First-principles data

r2SCAN+rVV10 run on KNa2BN2 (I4/mmm) finished: crystallographic density Dx = 2.29 g/cc, ΔE vs. competing phases = -37 meV atom⁻¹, cohesive energy per atom = 3.86 eV/atom
r2SCAN+rVV10 run on Mn2TiO6 (P1) finished: E_f = -2.44 eV/atom
DFT (r2SCAN) run on NbNiSi (Pnma) finished: modulus of elasticity in shear = 104 GPa, Young's modulus = 270 GPa
r2SCAN+U run on FeBaBO4 (P6_3) finished: total magnetic moment per atom = 0.00 Bohr magnetons per atom
hybrid DFT (HSE06) run on TlHg3O2F3 (R-3m) finished: calculated Eg^dir = 3.05 eV
hybrid DFT (HSE06) run on potassium thioantimonate (K3SbS4) (I-43m) finished: calculated bandgap energy = 3.40 eV
r2SCAN+rVV10 run on cesium hexachlorotungstate(IV) (Cs2WCl6) (I4/mmm) finished: crystallographic density Dx = 4.16 g/cc, ΔE vs. competing phases = -55 meV atom⁻¹, cohesive energy per atom = 3.76 eV/atom
PBEsol+DMFT at 600 K with a fixed double counting, paramagnetic run on Co5Ga3 (Pbam), double counting: fixed, kelvin: 600 finished: paramagnetic DMFT band gap = 0.0 eV, m*/m_band (DMFT) = 2.1, DMFT Sommerfeld coefficient Cel/T per formula unit = 82.1 mJ/(mol K²), largest screened local moment along one axis from paramagnetic DMFT = 0.8 Bohr magnetons, maximum instantaneous local moment along a single axis (DMFT) = 1.60 Bohr magnetons
r2SCAN+U run on Fe7Ni12O24 (C2/m) (remark: the magnetic order is undecided) finished: site magnetic moment (max.) = 3.99 Bohr magnetons, magnetization = 0.36 T, absolute spin polarisation at the Fermi level = 34 %, energetic preference for ferromagnetism over the lowest-lying alternative ordering = -92 meV per magnetic atom
DFT (r2SCAN) run on CoSrAsF (P4/nmm) (remark: the magnetic order is undecided) finished: total magnetic moment per atom = 0.15 Bohr magnetons per atom
hybrid DFT (HSE06) run on lanthanum oxyhydroxide (LaO(OH)) (Pca2_1) finished: E_f = -2.66 eV/atom
r2SCAN+rVV10 run on TlScF4 (C2/c) finished: E_f = -3.53 eV/atom